compound  system  theory  remark  result
SiOCH, modeled as methylated amorphous SiO2 with 2.8 Si-CH3 and 1.4 OH per nm²  SiH3Cl adsorbed, 1.45 nm² slab cell, gas phase at 10 Pa  transition-state theory on optB88-vdW//r2SCAN+rVV10  not checked against measurements; one patch of a glass that a learned potential made; the slab may have a lower form  log₁₀ of the equilibrium fractional surface coverage of the undissociated molecule at 250 °C, reactions excluded -6.3
clean (110) surface of tungsten  tetrakis(ethylmethylamido)hafnium adsorbed on a full inhibitor layer of acetic acid (bound by AcOH → C2H3O2* + ½ H2; 7.4 per nm²), 1.48 nm² slab cell, gas phase at 10 Pa  transition-state theory on optB88-vdW//r2SCAN+rVV10  not checked against measurements; with estimated vibrations  log₁₀ of the equilibrium fractional surface coverage of the undissociated molecule at 250 °C, reactions excluded -8.9
clean (0001) surface of ruthenium  HfI4 adsorbed, 1.01 nm² slab cell, gas phase at 10 Pa  transition-state theory on r2SCAN+rVV10  -  log₁₀ of the equilibrium fractional surface coverage of the undissociated molecule at 250 °C, reactions excluded 0.0
clean (110) surface of molybdenum  bis(ethylcyclopentadienyl)ruthenium adsorbed on a full inhibitor layer of aniline (bound by aniline → C6H6N* + ½ H2; 2.6 per nm²), 1.54 nm² slab cell, gas phase at 10 Pa  transition-state theory on optB88-vdW//r2SCAN+rVV10  not checked against measurements; with estimated vibrations  log₁₀ of the equilibrium fractional surface coverage of the undissociated molecule at 250 °C, reactions excluded -6.6
amorphous HfO2 with 6.7 OH per nm²  methanesulfonic acid adsorbed, 1.19 nm² cell, gas at 10 Pa  transition-state theory on HSE06-D3(BJ)//r2SCAN+rVV10  not checked against measurements; one patch of a glass that a learned potential made  log₁₀ of the equilibrium fractional surface coverage of the undissociated molecule at 250 °C, reactions excluded -1.4
β-Si3N4(0001) with 6.0 OH and 6.0 NH per nm², carrying the product of O-H* + MoOF4 → O-MoOF3* + HF  H2 adsorbed, 1.50 nm² cell, gas at 10 Pa  transition-state theory on optB88-vdW//r2SCAN+rVV10  not checked against measurements; the precursor's own reaction is doubtful; the slab has a lower form  log₁₀ of the equilibrium fractional surface coverage of the undissociated molecule at 250 °C, reactions excluded -7.9
clean TiN(100)  MoO2Cl2 adsorbed on a full inhibitor layer of 1,2,4-triazole (bound by triazole → C2H2N3* + ½ H2; 5.6 per nm²), less one molecule per cell,, 1.78 nm² slab cell, gas phase at 10 Pa  transition-state theory on optB88-vdW//r2SCAN+rVV10  not checked against measurements; with estimated vibrations  log₁₀ of the equilibrium fractional surface coverage of the undissociated molecule at 400 °C, reactions excluded -3.3
OH-terminated amorphous Al2O3 (7.2 OH nm⁻²)  tricarbonyl(cycloheptatriene)molybdenum adsorbed on a full inhibitor layer of acetic acid (bound by AcOH + OH* → C2H3O2* + H2O; 5.4 per nm²), 1.11 nm² slab cell, gas phase at 10 Pa  transition-state theory on optB88-vdW//r2SCAN+rVV10  not checked against measurements; one patch of a glass that a learned potential made; the reference layer relaxed to a lower form; the slab has a lower form; with estimated vibrations  log₁₀ of the equilibrium fractional surface coverage of the undissociated molecule at 250 °C, reactions excluded -6.4
bare Cu(111)  bis(ethylcyclopentadienyl)ruthenium adsorbed on a full inhibitor layer of aniline (bound by aniline → C6H6N* + ½ H2; 5.4 per nm²), 1.48 nm² cell, gas at 10 Pa  transition-state theory on r2SCAN+rVV10  not checked against measurements; with estimated vibrations  log₁₀ of the equilibrium fractional surface coverage of the undissociated molecule at 250 °C, reactions excluded -10.6
hydroxylated monoclinic ZrO2(-111), with 4.5 bridging OH per nm²  tetrakis(dimethylamido)hafnium adsorbed on a full inhibitor layer of butylphosphonic acid (bound by BuPO3H2 + OH* → PC4H10O3* + H2O; 4.5 per nm²), less one molecule per cell,, 1.33 nm² cell, gas at 10 Pa  transition-state theory on rev-vdW-DF2//r2SCAN+rVV10  not checked against measurements; the reference layer relaxed to a lower form; with estimated vibrations  log₁₀ of the equilibrium fractional surface coverage of the undissociated molecule at 250 °C, reactions excluded -8.5